Crystal, Symmetry, Theory, Remark, Result
monoclinic SnTiSe4, C2, r2SCAN+D3(BJ), -, heat of formation -0.81 eV/atom
tetragonal MgTl2HfTe4, P42/mcm, SCAN, doubtful: it includes the strain energy of another functional's geometry, total-energy difference E − E(ordered I-42m) 99.62 meV/atom